DFT results

formula & space group & theory & result \\
\hline
Hf2TlC MAX phase & - & DFT-r2SCAN & DOS-weighted average of E − EF over occupied C 2p states -3.71 eV \\
Ba2SnSbTe5 & Cmc21, orthorhombic & r²SCAN+rVV10 & DOS-weighted average of E − EF over occupied Sb 5s states -9.46 eV; 5p-projected electron count per Sb site in the occupied bands 2.7; 5s-projected electron count per Te site in the occupied bands 1.8; DOS-weighted average of E − EF over occupied Te 5s states -11.43 eV; 5p-projected electron count per Te site in the occupied bands 4.7; DOS-weighted average of E − EF over occupied Te 5p states -2.83 eV \\
Sn6Se5S & C2/m, monoclinic & r²SCAN+rVV10 & DOS-weighted average of E − EF over occupied S 3p states -3.86 eV \\
CdSnSbAs & I212121 & r²SCAN+rVV10 & DOS-weighted average of E − EF over occupied Sb 5s states -9.32 eV; 5p-projected electron count per Sb site in the occupied bands 3.8; DOS-weighted average of E − EF over occupied Sb 5p states -2.44 eV; 4s-projected electron count per As site in the occupied bands 1.7; DOS-weighted average of E − EF over occupied As 4s states -11.03 eV; 4p-projected electron count per As site in the occupied bands 4.0 \\